First-principles data

At the DD-RSH-CAM level, Co$_\text{i}$ in ordered Ga$_{0.125}$Al$_{0.875}$N (Cm) (alloy with an ordered atomic arrangement) (remark: a lower state may be missing; less sure for a partly filled d or f shell; a charge may not be stable; this method missed its lab check) shows a transition level above valence band (+1/-2) of 5.81 eV and a transition level below conduction band (+1/-2) of 0.18 eV.
At the r2SCAN+rVV10 level, SiH$_2$Cl$_2$(ads) on clean Pt(111) (coverage 0.94 per nm², reacted: split into SiCl2 (on Pt) and 2 × H (on Pt), 2 Si-H bonds opened) (remark: this method missed its lab check) shows a reactive adsorption energy from the gas (negative if exothermic) of -3.38 eV.
According to HSE06 hybrid DFT, a vacant O site near the interface of SiO$_2$ on Si$_3$N$_4$ (2-coordinated site (all Si) in amorphous SiO$_2$, 4.1 Å away from interface 2) (remark: one site in one model; shallow levels aren't counted; includes a wider rearrangement of the stack) has a stable charge with the Fermi level at the VBM of amorphous Si3N4 of 2 e and a stable charge with the Fermi level at the CBM of amorphous Si3N4 of -2 e.
At the RPBE//rev-vdW-DF2 level, the reaction 8/7 MoSi2(s) + MoCl4(g) → 3/7 Mo5Si3(s) + SiCl4(g) (remark: this method missed its lab check, putting depositions too far uphill) shows an electronic reaction energy of -1.78 eV, a reaction free energy with each gas at 1 bar (200 °C) of -1.61 eV, a reaction free energy with each gas at 1 bar (300 °C) of -1.58 eV and a reaction free energy with each gas at 1 bar (400 °C) of -1.54 eV.
According to HSE06 + Boltzmann transport with a constant mean free path, TaRuB (Pmma) (relaxed using the r2SCAN functional, b the shortest axis and a the longest) (remark: the same calculation in r2SCAN missed its lab check; a component's sign depends on the scattering that is assumed; so anisotropic that a polycrystal's value can lie far from the mean) has an ordinary weak-field Hall coefficient at 295 K (negative if electron-like) (field along a) of -2.68 ×10⁻¹⁰ m³/C, an ordinary weak-field Hall coefficient at 295 K (negative if electron-like) (field along b) of -2.91 ×10⁻¹⁰ m³/C, an ordinary weak-field Hall coefficient at 295 K (negative if electron-like) (field along c) of -2.44 ×10⁻¹⁰ m³/C and an ordinary weak-field Hall coefficient at 295 K (negative if electron-like) (averaged over directions) of -2.67 ×10⁻¹⁰ m³/C.
According to PBEsol on HSE06 geometries, Na$_\text{In}$ in bixbyite indium oxide (charge -1, spin 1/2, on the In site with 6 O at a mean 2.18 Å, about C1 symmetry, nucleus: O with 4 In at 2.17 to 2.24 Å, 2.68 Å from the atom with the most spin) (remark: this charge is never the stable one) has an isotropic ¹⁷O hyperfine coupling a of -0.59 MHz, an axial ¹⁷O hyperfine coupling b (A∥ = a + 2b) of -13.2 MHz, a quadrupole coupling eQVzz/h of ¹⁷O of -1.75 MHz and a net spin on the atom (in its Voronoi cell) of 0.081 electrons.
According to ωB97X-D3(BJ), gaseous Cu(SiH3)(acac) (acac: acetylacetonate) has a dipole moment of 3.53 D.
According to PBEsol on r2SCAN+rVV10 geometries, the perovskite polymorph of SrTiO$_3$ ((001) film at +0.5% biaxial strain, space group Ima2, pseudocubic axes a ≤ b) (remark: not checked against measurements; its symmetry isn't settled) has a mean Born effective charge of O along a of -3.16 e, a mean Born effective charge of O along b of -3.16 e and a mean Born effective charge of O along c of -3.25 e.
According to r2SCAN meta-GGA, Au at the coincidence interface of Cu(111) with N-terminated TiN(111) (one solute atom per 0.66 nm², matched at 4:3 surface cells, rotated by 30°, TiN strained by -2.4% and -2.4%) (remark: not checked against measurements; an idealized interface, with no sites tried inside the TiN) has a segregation energy from a substitutional site in bulk Cu (negative if bound) (most stable site) of 0.01 eV.
At the r2SCAN meta-GGA level, a Zn atom (bonded to 4 O at 1.91 to 2.03 Å) (the higher in coupling of 2 such) in amorphous In-Ga-Zn oxide (In:Ga:Zn = 3:1:1) (defect-free, quenched sample 1) (remark: such values missed their lab check; a learned potential made the glass; the sign means little, as η is near 1) shows a quadrupole coupling C_Q of ⁶⁷Zn of -15.4 MHz and a field-gradient asymmetry η of 0.98.
According to HSE06 on r2SCAN geometries, an O atom (bonded to 2 In and 2 Zn; 3.54 Å from the defect) at interstitial H (charge -1; as a hydroxyl; nearest metals Zn at 2.6 Å, In at 2.6 Å, In at 2.7 Å, Ga at 3.0 Å and Ga at 3.1 Å) in amorphous In-Ga-Zn oxide (In:Ga:Zn = 1:3:2) (remark: such values missed their lab check; a learned potential made the glass; metals trap two of the electrons, and in HSE06 such forms are almost never as stable as charge +1) has a quadrupole coupling C_Q of ¹⁷O of 2.89 MHz.
According to transition-state theory on RPBE with PBEsol's prefactor, a single Ti adatom on Mo(100) (remark: the same calculation in r2SCAN+rVV10 missed its lab check on barriers) has a rate per path of hopping in the easiest direction (25 °C) of 0.15 s⁻¹, a rate per path of hopping in the easiest direction (100 °C) of 79 s⁻¹, a rate per path of hopping in the easiest direction (250 °C) of 98000 s⁻¹ and a rate per path of hopping in the easiest direction (400 °C) of 5.1e+06 s⁻¹.